Simulation summary

Q: What does r²SCAN give for an O atom (bonded to 1 In, 1 Ga and 2 Zn; 3.57 Å from the defect) at interstitial H (charge +1; as a hydroxyl; nearest metals Zn at 2.4 Å, Zn at 2.5 Å, In at 2.7 Å, Ga at 2.7 Å and Zn at 2.8 Å) in a-InGaZnO4 obtained at a quenching rate of 3 K ps⁻¹ (remark: such values missed their lab check; a learned potential made the glass; includes a lasting rearrangement of the glass)?
A: The ¹⁷O quadrupolar coupling constant C_Q is 1.23 MHz and the η_Q is 0.34.